Computed values

Compound	Space group	System	Functional	Remark	Result
V_O near an interface of ZrO2/SiO2/Si(001)	-	depth 1.8 Å into a-ZrO2 from the second SiO2–ZrO2 interface (interface 3), bonded to 3 Zr	HSE06	one site in one model; this method missed its lab check	isotropic part of the 91Zr hyperfine tensor at the atom with the largest spin, charge state +1 -135.6 MHz
CHOH adsorbed on Mo(110) already carrying 1.8 CH2CHCHCH2 adsorbates per square nanometre	-	cell cross-section 1.12 nm^2	rev-vdW-DF2	the layer has a lower arrangement that the search missed	Bader charge on the adsorbate (net) -0.76 e; Δφ on adsorption 0.09 eV; highest harmonic vibrational frequency of the adsorbate 3556 1/cm
HfZrO4 (hafnium zirconium oxide)	Pc, monoclinic	(N_O + N_O) complex, polar orthorhombic phase, Hf and Zr in alternate (001) planes, charge +3, spin 1/2, on the O site with 2 Hf and 1 Zr at a mean 2.11 Å and the O site with 2 Hf and 2 Zr at a mean 2.19 Å, about C1 symmetry, nucleus: O with 2 Hf at 2.04 to 2.15 Å and 1 Zr at 2.18 Å, 2.61 Å from the atom with the most spin	HSE06	-	¹⁷O A-tensor eigenvalue of smallest magnitude -5.94 MHz; intermediate-magnitude principal value of the ¹⁷O hyperfine tensor -6.12 MHz; principal component of A(¹⁷O) with the largest absolute value -17.7 MHz; core contribution to the ¹⁷O Fermi contact term 3.01 MHz
α-Al2O3	-	(Zr_Al + Y_Al) complex, charge-state-specific ground-state geometry	HSE06	not checked against measurements	lowest eigenvalue of the elastic dipole tensor in charge state +1, with the Fermi level at the VBM (positive for lattice expansion) 32.4 eV; intermediate principal component of the defect elastic dipole in charge state +1, Fermi energy at the valence-band maximum, positive for a defect that expands the host 40.4 eV; P1 in the +1 charge state for EF = Ev (elastic dipole principal values ordered P1 ≥ P2 ≥ P3, positive for dilatation of the crystal) 40.4 eV